Calculated properties

formula; space group; case; functional; result; experiment
monoclinic lithium lutetium oxide Li3LuO3; P2_1/m, No. 11; -; r2SCAN; "D_calc 5.74 g/cc; energy relative to competing phases 38 meV atom⁻¹; atomisation energy per atom 5.12 eV/atom"; -
orthorhombic Sr3LaZnRuO8; Amm2, No. 38; -; r2SCAN; "D_calc 5.97 g/cc; energy relative to competing phases -13 meV atom⁻¹; atomisation energy per atom 5.42 eV/atom"; -
orthorhombic rhodium iridium germanide RhIrGe2; Pmn2_1, No. 31; -; revTPSS; "D_calc 12.27 g/cc; D(EF) 0.44 per eV per atom"; -
monoclinic titanium platinum gold carbide Ti12Pt2Au4C9; C2/m, No. 12; -; r2SCAN; "D_calc 9.14 g/cc; energy relative to competing phases 32 meV atom⁻¹; atomisation energy per atom 6.40 eV/atom; D(EF) 0.27 per eV per atom"; -
trigonal zinc hafnium nitride ZnHfN2; P3m1, No. 156; -; r2SCAN+rVV10; "D_calc 9.44 g/cc; energy relative to competing phases -66 meV atom⁻¹; atomisation energy per atom 5.72 eV/atom"; -
orthorhombic calcium ruthenium oxide CaRuO4; Pbcn, No. 60; -; r2SCAN; "D_calc 4.32 g/cc; energy relative to competing phases 3 meV atom⁻¹; atomisation energy per atom 5.11 eV/atom"; -
monoclinic VO(AsO4)·2H2O; Pc, No. 7; -; r2SCAN+D4; "D_calc 2.71 g/cc; energy relative to competing phases 5 meV atom⁻¹"; -
orthorhombic lithium magnesium zinc oxide Li2Mg30Zn8O39; Cmmm, No. 65; -; r2SCAN; "D_calc 4.19 g/cc; energy relative to competing phases 39 meV atom⁻¹; atomisation energy per atom 4.87 eV/atom"; -
monoclinic thallium copper vanadium selenide Tl2CuVSe4; C2/c, No. 15; -; r2SCAN+rVV10; "D_calc 6.75 g/cc; atomisation energy per atom 3.67 eV/atom"; -
hexagonal intermetallic CaRh3Be2; P6/mmm, No. 191; -; r2SCAN; "D_calc 7.18 g/cc; atomisation energy per atom 4.84 eV/atom; D(EF) 0.47 per eV per atom"; -
monoclinic Ba4O(O2)3; C2/m, No. 12; -; r2SCAN; "D_calc 5.63 g/cc; energy relative to competing phases 7 meV atom⁻¹; atomisation energy per atom 4.75 eV/atom"; -
hexagonal intermetallic RuOs3; P6_3/mmc, No. 194; -; revTPSS; "D_calc 20.29 g/cc; D(EF) 0.62 per eV per atom"; -
orthorhombic Ga3AsTe2Se; Pmm2, No. 25; -; r2SCAN+rVV10; "D_calc 5.41 g/cc; atomisation energy per atom 3.29 eV/atom"; -
tetragonal intermetallic TaNiPt2; I4/mmm, No. 139; -; r2SCAN; "D_calc 18.06 g/cc; energy relative to competing phases 12 meV atom⁻¹; atomisation energy per atom 6.68 eV/atom; D(EF) 0.39 per eV per atom"; -
PbV2O6; C2/m; -; PBEsol; "D_calc 5.09 g/cc; energy relative to competing phases -3 meV atom⁻¹"; PbV2O6 (Pnma): density 5.88 g/cm³
monoclinic barium ruthenium iridium boride BaRuIrB2; C2/c, No. 15; -; r2SCAN; "D_calc 9.37 g/cc; energy relative to competing phases 66 meV atom⁻¹; atomisation energy per atom 6.01 eV/atom; D(EF) 0.35 per eV per atom"; -
cubic indium hafnium sulfide InHf4S8; F-43m, No. 216; -; r2SCAN; "D_calc 6.14 g/cc; energy relative to competing phases 106 meV atom⁻¹; atomisation energy per atom 5.52 eV/atom; D(EF) 0.54 per eV per atom"; -
triclinic KSr16Bi7Sc7IO48; P-1, No. 2; -; HSE06; "D_calc 6.15 g/cc; energy relative to competing phases 30 meV atom⁻¹"; -
rhombohedral scandia; R-3c, No. 167; -; r2SCAN; "D_calc 3.92 g/cc; atomisation energy per atom 7.14 eV/atom"; "Sc2O3 (Ia-3): cohesive energy 7.07 eV per atom (heats of formation); Sc2O3 (cubic, Ia-3): density 3.864 g/cm³ (298 K)"
cubic zirconium gallium hydride Zr2Ga6H; Fm-3m, No. 225; spin-unpolarized; r2SCAN; "D_calc 7.10 g/cc; atomisation energy per atom 3.73 eV/atom; D(EF) 0.258 per eV per atom"; -
cubic Zn4B6O13; I-43m, No. 217; -; r2SCAN; "D_calc 4.26 g/cc; energy relative to competing phases -32 meV atom⁻¹; atomisation energy per atom 5.74 eV/atom"; -
Zn2NiFe3O8; C2/m; -; r2SCAN+U; "D_calc 5.45 g/cc; energy relative to competing phases 18 meV atom⁻¹"; -
monoclinic ordered Cs0.5Rb0.5InSbTe; P2_1/c, No. 14; -; r2SCAN+rVV10; "D_calc 4.76 g/cc; atomisation energy per atom 2.84 eV/atom"; -
CuMn2AlO6; C2/c; -; r2SCAN+U; D_calc 4.59 g/cc; -
BiTi6S13Cl; R3; -; HSE06+D3; "D_calc 3.51 g/cc; energy relative to competing phases 114 meV atom⁻¹"; -
rhombohedral iridium beryllium silicide Ir5Be3Si2; R-3m, No. 166; -; r2SCAN; "D_calc 14.94 g/cc; energy relative to competing phases 3 meV atom⁻¹; atomisation energy per atom 6.39 eV/atom; D(EF) 0.10 per eV per atom"; -
alpha-quartz germania; P3_121, No. 152; -; r2SCAN; "D_calc 4.26 g/cc; energy relative to competing phases 58 meV atom⁻¹; atomisation energy per atom 4.95 eV/atom"; density 4.23 g/cm³ (trigonal, C8 type), cohesive energy 4.9094 eV per atom (hexagonal, 0 K)
monoclinic magnesium zinc beryllium telluride Mg2ZnBeTe4; Pc, No. 7; -; r2SCAN+rVV10; "D_calc 4.52 g/cc; energy relative to competing phases 27 meV atom⁻¹; atomisation energy per atom 3.14 eV/atom"; -
tetragonal GaTi2GeTe2; P-4m2, No. 115; -; r2SCAN; "D_calc 7.02 g/cc; atomisation energy per atom 4.03 eV/atom; D(EF) 0.269 per eV per atom"; -
rhombohedral CsLa4As2Te3; R-3m, No. 166; -; r2SCAN; "D_calc 5.69 g/cc; energy relative to competing phases 32 meV atom⁻¹; atomisation energy per atom 4.71 eV/atom; D(EF) 0.30 per eV per atom"; -
triclinic palladium germanide Pd13Ge2; P-1, No. 2; -; r2SCAN; "D_calc 11.33 g/cc; energy relative to competing phases 32 meV atom⁻¹; atomisation energy per atom 4.29 eV/atom; D(EF) 0.65 per eV per atom"; -
tetragonal potassium aluminum selenide KAlSe2; I4/mcm, No. 140; -; r2SCAN; "D_calc 3.55 g/cc; energy relative to competing phases 31 meV atom⁻¹; atomisation energy per atom 3.70 eV/atom"; -